Computed values

La2ZnTiO6 (P21/c), (010) surface, ending in O over O and La by r2SCAN => surface energy 1.2 J/m²
CeCo2Si2 (#139), (101) facet, Si termination above Co by r2SCAN => surface energy 2.0 J/m²
Y2NiRu (P4/mmm), (100) surface, ending in half a plane of Y over NiRu by r2SCAN => surface energy 1.9 J/m²
V4Zn5 (#139), (100) facet, 2 Zn termination above V by r2SCAN => surface energy 1.8 J/m²
La5O2NS4 (#12), (201) facet, S termination above N by r2SCAN => surface energy 0.7 J/m²
Sr3In2P4 (#58), (100) facet, half a layer of Sr termination above In by r2SCAN+rVV10 => surface energy 0.7 J/m²
Y3Sc3NiTe2 (#189), (10-10) facet, Y termination above Te by r2SCAN => surface energy 0.8 J/m²
Ag2S (#63), (102) facet, Ag2S termination above Ag2S by r2SCAN => surface energy 0.3 J/m²